Calculated properties

With DD-PBE0 on HSE06 geometries, we obtain for a N–Y defect pair (NO–YZr) in monoclinic ZrO2 (space group #14) (charge -1, spin 1/2, on the O site with 4 Zr at a mean 2.21 Å, about C1 symmetry, nucleus: Y with 6 O at 2.15 to 2.34 Å and 1 N at 2.46 Å, part of the defect, 2.46 Å from the atom with the most spin) (remark: this charge is never the stable one) a net spin on the atom (in its Voronoi cell) of 0.032 electrons. Calculations on a Mg substitutional on C (MgC) in 3C-SiC (charge +1, 1 unpaired electron, Mg relaxed off the site, like an interstitial beside a vacancy, no free-carrier scattering, 1e20 defects/cm³) with r2SCAN + T-matrix and Boltzmann transport (remark: this method missed its lab check on dopants that give free carriers; leaves out scattering by the defect's spin or reorientation; rough, as its electronic state depends on the k-points) yield a mean phonon-defect scattering rate from the mass change alone (2 THz) of 0.013 ns⁻¹, a mean phonon-defect scattering rate from the mass change alone (3 THz) of 0.070 ns⁻¹, a mean phonon-defect scattering rate from the mass change alone (4 THz) of 0.25 ns⁻¹, a mean phonon-defect scattering rate from the mass change alone (6 THz) of 1.7 ns⁻¹, a mean phonon-defect scattering rate from the mass change alone (8 THz) of 8.9 ns⁻¹ and a mean phonon-defect scattering rate from the mass change alone (12 THz) of 7.6 ns⁻¹. With r2SCAN, we obtain for a near-interface interstitial H atom in the Al2O3-on-In0.5Ga0.5As(110) stack (8.0 Å into the In0.5Ga0.5As from interface 2, the lower (110) face of In0.5Ga0.5As against Al2O3, bonded to 1 As at charge +1, bonded to 1 Ga at charge -1, Fermi level at the VBM of In0.5Ga0.5As, against H2 molecules) (remark: one site in one model; not checked against measurements) a formation energy (charge 0) of 1.64 eV. Calculations on the reaction Si-O + HBr → Si-Br + H-O of one molecule with one Si-O bond in vitreous La2Si2O7 (at one 1.66 Å bond picked for a low transition state, with the attacked Si bonded to 4 O, and the leaving O to 2 Si at an angle of 123° to the bond, at the transition state) with r2SCAN+rVV10 (remark: a learned potential made the glass; other bonds change too; the highest of 2 saddles) yield a Bader charge of the attacked Si of 3.10 e, a Bader charge of the leaving O of -1.49 e, a Bader charge of the molecule's Br of -0.65 e and a Bader charge of the transferred H of 0.60 e. Calculations on an In atom (bonded to 6 O at 2.12 to 2.28 Å) in amorphous indium gallium oxide with an atomic In:Ga ratio of 1:1 (defect-free, quenched sample 6) with r2SCAN with semicore states (remark: such values missed their lab check, which had only other elements; a learned potential made the glass) yield a quadrupole coupling C_Q of ¹¹⁵In of -165 MHz. With transition-state theory on r2SCAN+rVV10, we obtain for the reaction O-H* + Si2Cl6 → O-Si(SiCl3)Cl2* + HCl (first ligand exchange; SiCl3 = trichlorosilyl) on TiN(111) terminated by a full O layer occupying the next N lattice sites, with one O in three bearing H (0.93 nm² cell) (remark: this method missed its lab check on barriers) a log10 of the rate of crossing the barrier in s⁻¹ (from the gas at 1 Torr, per free site, 100 °C) of -5.3, a log10 of the rate of crossing the barrier in s⁻¹ (from the gas at 1 Torr, per free site, 200 °C) of -4.3, a log10 of the rate of crossing the barrier in s⁻¹ (from the gas at 1 Torr, per free site, 300 °C) of -3.7, a log10 of the rate of crossing the barrier in s⁻¹ (from the gas at 1 Torr, per free site, 400 °C) of -3.2, a log10 of the rate constant of crossing the barrier in s⁻¹ (from the adsorbed state, 100 °C) of -1.7 and a log10 of the rate constant of crossing the barrier in s⁻¹ (from the adsorbed state, 200 °C) of 1.1. Calculations on a short-circuited metal-insulator-metal stack (metal: Pt(111), insulator: wurtzite AlN(0001)) (8 cation planes thick, fcc Pt strained to fit the film, single domain, with 1/3 O added for each outermost cation at its top interface, at the top electrode) with RPBE on r2SCAN+rVV10 geometries (remark: the same calculation in r2SCAN+rVV10 missed its lab check; an electrode reconstructed; an interface reacted; includes any change in the interface's bonding) yield a change in the electron barrier on polarization switching (pointing away from the electrode minus toward it) of 1.08 eV. With optB88-vdW on rev-vdW-DF2 geometries, we obtain for an ordered monolayer of the amine C8H19N (R-NH2 → RNH2*, R = octyl) on (111) face of bare aluminum (4.15 molecules per nm², 2 per cell) (remark: not checked against measurements; noisy by about 0.05 eV) a work function of the uncoated surface of 4.21 eV. With HSE06, we obtain for a N substitutional on O (NO) in bixbyite In2O3 (space group #206) (charge +2, spin 1/2, about C1 symmetry, nucleus: O with 4 In at 2.09 to 2.29 Å, 3.23 Å from the atom with the most spin) a principal ¹⁷O hyperfine value (smallest in size) of -2.64 MHz, a principal ¹⁷O hyperfine value (middle in size) of -2.70 MHz, a principal ¹⁷O hyperfine value (largest in size) of -16.3 MHz and a core-polarization part of the isotropic ¹⁷O hyperfine coupling of 3.76 MHz. With transition-state theory on rev-vdW-DF2//r2SCAN+rVV10, we obtain for the reaction O-InMe2* + tBuOH → O-InMe(OtBu)* + CH4 (co-reactant's ligand exchange; following O-H* + InMe3 → O-InMe2* + CH4; the grafted In is bonded to one O and one OH of the surface) on (101) surface of α-cristobalite SiO2 with 4.9 Q³ silanols per nm² (1.63 nm² cell) (remark: r2SCAN+rVV10 missed its lab check on barriers) a log10 of the rate constant of crossing the barrier in s⁻¹ (from the adsorbed state, 100 °C) of -2.2, a log10 of the rate constant of crossing the barrier in s⁻¹ (from the adsorbed state, 200 °C) of 1.1, a log10 of the rate constant of crossing the barrier in s⁻¹ (from the adsorbed state, 300 °C) of 3.2 and a log10 of the rate constant of crossing the barrier in s⁻¹ (from the adsorbed state, 400 °C) of 4.8. Calculations on interstitial O near the interface of orthorhombic Hf0.5Zr0.5O2(100) on amorphous SiO2 (4.4 Å into the amorphous SiO2 from interface 1, bonded to 2 Si at charge 0, bonded to 2 Si at charge -2) with HSE06 (remark: one site in one model; the defect moves or rebonds away from this site; its depth differs with its charge) yield a net spin moment (charge state -2) of 0.00 μB, a length of the O atom's shortest bond, to Si (charge state -2) of 1.586 Å and an intrinsic atomic orbital (IAO) charge of the O atom (charge state -2) of -0.95 e. Calculations on a Ga atom (bonded to 4 O; 2.82 Å from the defect) at interstitial H (charge +1; as a hydroxyl; nearest metals Zn at 2.5 Å, Ga at 2.5 Å, Zn at 2.5 Å, Zn at 2.6 Å and Ga at 2.8 Å) in amorphous gallium zinc oxide with an atomic Ga:Zn ratio of 1:1 with r2SCAN (remark: such values missed their lab check; a learned potential made the glass; includes a lasting rearrangement of the glass) yield a quadrupole coupling C_Q of ⁷¹Ga of 18.2 MHz and a field-gradient asymmetry η of 0.29. Calculations on a free-standing (110) film of 2 cation layers cut from tetragonal (P42/nmc) HfO2 (indexed on a 3.6 × 3.6 × 5.2 Å cell, in-plane lattice relaxed, with areas as cut, bare) with HSE06 on r2SCAN+rVV10 geometries (remark: not checked against measurements; the film left that phase as it relaxed, and what it became depends on the search) yield an excess energy per surface area (mean of both faces, relative to the crystal) of 0.573 J/m², an energy relative to the bulk monoclinic (P21/c) phase of 619.7 meV per cation and a magnitude of the difference between its faces' vacuum levels of 0.00 eV. Calculations on layer of H adatoms on the Al-terminated (10-11) surface of Ni2Al3 (1.21 nm² cell) with r2SCAN+rVV10//rev-vdW-DF2 (remark: not checked against measurements; lies above a mixture of thinner and denser layers in rev-vdW-DF2) yield a mean formation energy per adsorbate (6.6 per nm², against H2(g)) of -0.24 eV and a mean formation energy per adsorbate (8.3 per nm², against H2(g)) of -0.25 eV. Calculations on a Sn substitutional on P (SnP) in zinc-blende GaP (space group #216) (charge 0, spin 1/2, about C1 symmetry, nucleus: P with 4 Ga at 2.35 to 2.37 Å, 3.84 Å from the atom with the most spin) with HSE06 yield a net spin on the atom (in its Voronoi cell) of 0.040 electrons, a net s spin on the atom (in its PAW sphere) of 0.002 electrons, a net p spin on the atom (in its PAW sphere) of 0.024 electrons and a net d spin on the atom (in its PAW sphere) of 0.001 electrons. With TASK, we obtain for a single Si vacancy in the near-interface region of Al2O3 on (001)-oriented Si (8.6 Å into the Si from interface 2, the lower (001) face of Si against Al2O3, at a site bonded to 4 Si) (remark: one site in one model; a nearby site is lower; a lower state of another sort isn't counted; not converged with the cell's size; the same calculation in HSE06 missed its lab check) an effective correlation energy U (charge -2) of 0.61 eV. Calculations on a surface Al atom (bonded to 4 O, and to O of the adsorbate; 1.1 Å below the adsorbate-free surface's top heavy atom) beside intact adsorbed Hf(MeCp)2Me(OMe) on Al2O3 (amorphous, 7.2 surface OH per nm²) (coverage 0.45 per nm²) with HSE06 ΔSCF on r2SCAN+rVV10 geometries (remark: its lab check passed, but had no case like this; one small patch, and a learned potential made the glass; the surface is metastable, as it has a lower form; a bond of the surface opens) yield a core-level Al 2p3/2 binding-energy shift (relative to the substrate's own line) of 0.29 eV. Calculations on Cr migration by the vacancy mechanism in NiAl (space group Pm-3m) (on Ni's site, paired with a vacancy of Ni) with PBEsol on r2SCAN geometries (remark: not checked against measurements) yield a solute-vacancy binding energy (positive if they attract) of 0.10 eV. With HISS, we obtain for a Ga dangling bond (backed by three N) with added NH2 near the interface of Al2O3 on Al0.25Ga0.75N(0001) (0.8 Å into the Al0.25Ga0.75N from interface 1, the Ga face, (0001), of Al0.25Ga0.75N against Al2O3) (remark: one site in one model; shallow levels aren't counted; a lower structure may be missing; the passivant also bonds to other atoms; its depth differs with its charge) a stable charge with the Fermi level at the VBM of Al0.25Ga0.75N of 2 e and a stable charge with the Fermi level at the CBM of Al0.25Ga0.75N of 0.00 e. Calculations on a Ca substitutional on Al (CaAl) in α-AlF3 with HSE06 yield a distance from the Ca atom to its nearest neighbour, F (charge +1) of 2.02 Å, a displacement of the Ca atom from the lattice site (charge +1) of 0.52 Å, a distance from the Ca atom to its nearest neighbour, F (charge 0) of 2.09 Å, a displacement of the Ca atom from the lattice site (charge 0) of 0.04 Å, a distance from the Ca atom to its nearest neighbour, F (charge -1) of 2.12 Å and a displacement of the Ca atom from the lattice site (charge -1) of 0.00 Å. With rev-vdW-DF2 on r2SCAN+rVV10 geometries, we obtain for 1T-TiS2 monolayer, free-standing, with adjacent upper-face and lower-face S vacancies at minimum separation and one Nb atom (remark: not checked against measurements; the empty opening is metastable; a trap on the path costs more to leave; assumes that the spin changes freely) a barrier to pass through the sheet from where it lands of 0.59 eV. With r2SCAN + T-matrix and Boltzmann transport, we obtain for a Cr substitutional on In (CrIn) in zinc-blende InP (neutral, 3 unpaired electrons, 1e20 defects/cm³) (remark: this method missed its lab check; leaves out scattering by the defect's spin or reorientation; rough, as its electronic state depends on the k-points) a lattice thermal conductivity at 300 K (with only the defect's mass change) of 40.6 W/(m K) and a lattice thermal conductivity at 300 K (with only the defect's force-constant change) of 15.0 W/(m K). Calculations on H2(ads) → 2 H(ads) on Cp-covered Ir(111) (2.5 Cp nm⁻²) (1.61 nm² cell) with rev-vdW-DF2 (remark: this method missed its lab check on clean surfaces' barriers; the saddle is mainly another motion than the bond's breaking; the clean surface's cell may differ in width; the clean surface's value is doubtful) yield an energy of the transition state less that on the clean surface, both relative to the gas of 0.09 eV. With HSE06 ΔSCF on r2SCAN+rVV10 geometries, we obtain for an N atom (in C6H18HfN3; bonded to 2 C and Hf, and to Ge of the surface) of the adsorbed product of the step Hf(NMe2)3* → Hf(NMe2)2* + NMe2* (earlier: Hf(NMe2)4 dissociates at its bond to NMe2) on pristine p(2×2)-reconstructed Ge(100) with buckled dimers (coverage 0.78 per nm²) (remark: not checked against measurements; the product may have lower forms) a core-level N 1s binding-energy shift (relative to N bonded to 2 C and Hf in gaseous Hf(NMe2)4) of 1.31 eV.